Simulation summary

| Compound | System | Theory | Remark | Result |
|---|---|---|---|---|
| Al(CH3)2F on Al/Ni-terminated NiAl(110) | - | RPBE//rev-vdW-DF2 | the same calculation in rev-vdW-DF2 missed its lab check | adsorption energy ΔE_ads (exothermic negative) -0.48 eV; reaction energy to form it from solid aluminum and gaseous CH4, HF and H2 -0.45 eV |
| OH-terminated amorphous SiO2 (4.1 OH nm⁻²) | band of the rock of CH3 bonded to N (the 3rd highest in wavenumber of 3 such; 4 modes per cell) at the reacting site before the step O-H* + O-Hf(C5H5)(NMe2)2* → (O)2Hf(C5H5)(NMe2)* + HNMe2 (earlier: HfCp(NMe2)3 binds at O-H and loses NMe2 as HNMe2), computational cell 1.5 nm² in area | rev-vdW-DF2 | such values missed their lab check in r2SCAN+rVV10; one small patch, and a learned potential made the glass | intensity-weighted band centre (harmonic) 1040 cm-1 |
| m-HfO2 | Hf_i, N↑ − N↓ equivalent to 1 μB at q = +1 and 0 μB at q = 0, higher-lying local minimum at q = 0 | DFT-HSE06 | such values missed their lab check | E(q = +1, R_eq of q = 0) − E(q = +1, R_eq of q = +1) 0.75 eV; S (q = +1, from the q = 0 geometry) 21; accepting-mode phonon energy ħΩ for charge state +1, along the +1/0 configuration coordinate 26 meV; E(q = 0, R_eq of q = +1) − E(q = 0, R_eq of q = 0) 0.64 eV; S (q = 0, from the q = +1 geometry) 18; accepting-mode phonon energy ħΩ for charge state 0, along the +1/0 configuration coordinate 24 meV |
| the aqueous cleavage of the Si-N bond of Si(NH2)3-NHSi(NH2)3 (a cluster model of silicon nitride) by HF2⁻ | 3 further explicit waters, etchant at 1 mol/L, associative path | PBE0-D3(BJ)/SMD//B3LYP-D4 | this method missed its lab check; the change with temperature is unreliable; probably overstates the barrier, as another protonated group would leave first; ωB97M-V's Si-N barriers are far below those from measured etch rates | log10 of the Eyring rate constant per bond (s⁻¹) at 80 °C and 1 M etchant 5.2 |
| polar orthorhombic Hf0.5Zr0.5O2 (space group 29) with a cation-site Ce fraction of 6.25% | (001) layer under equibiaxial strain of +2%, one Hf15Zr15Ce2O64 special quasi-random cell, domain-wall-free switching with interchange of spacer and polar sublayers | DFT-r2SCAN | not checked against measurements | energy barrier for polarization reversal 10.0 meV per formula unit; total energy change on polarization reversal with the dopant configuration frozen -0.3 meV per formula unit; half of the polarisation reversal 2P_s along the c-axis 40.7 μC/cm2 |
| antipolar orthorhombic (Pbca) HfO2 with Mn on 3.12% of the cation sites and compensating vacancies on 1.56% of the O sites | stress-free, one quasi-random Hf31MnO63 cell | r²SCAN+rVV10 | not checked against measurements | shortest pseudocubic lattice parameter 4.989 Å; length of the middle pseudocubic axis 5.060 Å; pseudocubic long-axis length 5.217 Å |
| gas-phase reaction BiEt2 → BiEt + Et | - | PBE0-D3(BJ) | - | Bi-C bond distance to the departing ligand in the reactant complex 2.269 Å; sum of Wiberg-Mayer bond orders to the leaving ligand 0.94; relaxed force constant of the dissociating bond 168 N/m; Σq_Bader over the atoms of the leaving ligand, reactant state -0.29 e; non-ZPE-corrected dissociation energy to fragments in their unrelaxed geometries 225 kJ/mol |
| gas-phase ion-pair formation e⁻ + Mo(O)MeCl → Mo(O)Me⁺ + Cl⁻ + e⁻ | - | PBE0-D3(BJ)//ωB97X-D3(BJ) | not checked against measurements | thermochemical threshold at 0 K 8.67 eV |
| N on O's site in amorphous In-Ga-Zn oxide (In:Ga:Zn = 2:1:1) | at an O site originally bonded to Zn at 1.91 Å, Zn at 1.95 Å, In at 2.18 Å, In at 2.28 Å, Fermi level at the conduction band minimum, against ½N2 and ½O2 | DD-PBE0 | a learned potential made the glass; not checked against measurements, and a related check on crystals missed; one site in one model | ΔE_f (charge +1) 6.11 eV; ΔE_f (charge -1) 3.72 eV |
| hafnium silicate model compound Si(OH)3-OHf(OH)3 undergoing Si–O cleavage by HF combined with H3O⁺ in aqueous medium | extra explicit H2O: 3, etchant: 1 mol/L, preassociated, mechanism: associative | LC-ωPBE-D3(BJ)/SMD//B3LYP-D4 | this method missed its lab check; a structure keeps a stray imaginary mode; includes the metal's uptake of water; the metal may hold too few waters; forms with a further bridge, which can be much lower, were left out | free energy of TS1 (Si–F formation with H transfer) relative to the isolated reactants at 25 °C -45.3 kJ/mol |
| gas-phase dissociation GaMe2(OH) → GaMe(OH) + CH3 | - | B2GP-PLYP-D3(BJ)//ωB97X-D3(BJ) | not checked against measurements | 0 K bond dissociation energy 3.13 eV |
| single gold adatom on one pseudomorphic layer of Au on Ru(0001) | - | r²SCAN+rVV10 | the added element's arrangement is assumed | nearest-neighbor Au distance at the saddle point of the minimum-barrier hop 2.68 Å; h_TS of the easiest hop (zero at the clean surface's outermost atom) 2.21 Å; Bader charge at the saddle point of the lowest-barrier hop -0.09 e; unsigned Hirshfeld spin moment of the adatom in the transition state for the easiest hop 0.00 Bohr magnetons |
| a-In-Zn-O (cation ratio In:Zn = 1:3) | O atom (bonded to 2 In and 2 Zn; 2.80 Å from the defect) at an O vacancy (charge +2; the missing O was bonded to 1 In and 4 Zn; nearest metals Zn at 2.0 Å, Zn at 2.0 Å, In at 2.3 Å, Zn at 2.8 Å and Zn at 2.9 Å) | DFT-r2SCAN | such values missed their lab check; a learned potential made the glass | nuclear quadrupole coupling constant C_Q of ¹⁷O 2.35 MHz; electric field gradient asymmetry parameter 0.42 |
| a-In-Zn-O (cation ratio In:Zn = 5:1) | In atom (neighbours O at 2.11, 2.21, 2.22, 2.23 and 2.30 Å; H at 1.87 Å; nearest metal Zn at 3.08 Å; 1.87 Å from the defect) at interstitial H (charge -1; as H on metal; nearest metals In at 1.9 Å, In at 1.9 Å, Zn at 2.8 Å, Zn at 2.9 Å and In at 3.1 Å) | LAK ΔSCF on r²SCAN geometries | not checked against measurements; a learned potential made the glass; usually not the lowest form at this charge; includes a lasting rearrangement of the glass; without the cell's charged background, about 0.2 eV higher per unit of positive charge | In 3d XPS binding energy shift vs. the mean over In atoms in the defect-free film 0.06 eV |
| glassy InGaZnO4 | Ga atom (bonded to 4 O; 3.58 Å from the defect) at an O vacancy (charge 0; the missing O was bonded to 1 Ga and 3 Zn; nearest metals Zn at 1.7 Å, Zn at 1.8 Å, Ga at 1.8 Å, Zn at 2.6 Å and In at 3.4 Å) | HSE06 on r²SCAN geometries | such values missed their lab check; a learned potential made the glass | gallium-71 quadrupolar coupling C_Q 17.9 MHz |
| a free-standing (001) film of 4 cation layers cut from polar orthorhombic (Pca21) Hf0.5Zr0.5O2 | polar axis c, Hf and Zr in alternate planes, in-plane lattice relaxed, with areas as cut, bare, faces named by its polarization as cut | r²SCAN on r²SCAN+rVV10 geometries | not checked against measurements; the film left that phase as it relaxed, and what it became depends on the search | slab energy in excess of the bulk crystal divided by the total area of both surfaces 0.953 J m-2; energy with respect to the bulk monoclinic (P21/c) phase 448.5 meV per cation; electron potential energy in vacuum outside the positive polar surface minus that outside the negative one 0.00 eV |